V₆GaAs in P4/mmm by r2SCAN+rVV10 → volume 13.5 Å³/atom
Gd₃Au₅O₁₂ in P1̄ by HSE06 → volume 13.4 Å³/atom
CoAl₆ in Cmcm by r²SCAN → volume 14.7 Å³/atom
La8Ac3TlPo12 in P-3m1 by r²SCAN → volume 38.1 Å³/atom
Cs₃In₂Sb₃ in Cmcm by r2SCAN+rVV10 → volume 44.3 Å³/atom
RaGe₂Te₅ in Fd3̄m by r2SCAN+rVV10 → volume 38.6 Å³/atom
NiCo₂(AsO₄)₂ in C2/m by r2SCAN+U → volume 10.7 Å³/atom
La₂YAlTe₆ in Cmc2₁ by r2SCAN+rVV10 → volume 34.8 Å³/atom
YWO₃N in P4₁ by r²SCAN → volume 12.6 Å³/atom
B9C7N8 in R3m by r²SCAN → volume 9.4 Å³/atom
Be₂(NH₃)B₂N₂F₄ in P1 by r2SCAN+rVV10 → volume 10.0 Å³/atom
Cu₃Si₂ in R3̄m by r²SCAN → volume 12.2 Å³/atom
Co2RhS4 in Imma by r²SCAN → volume 16.0 Å³/atom
ErZr₂TaRu₄ in P4/mmm by r²SCAN → volume 17.2 Å³/atom
Y2W3O12 in C2/c by r2SCAN0 → volume 17.4 Å³/atom
Zn₁₀Si₉As₁₂P₄Te₄ in I4̄ by r2SCANh → volume 22.2 Å³/atom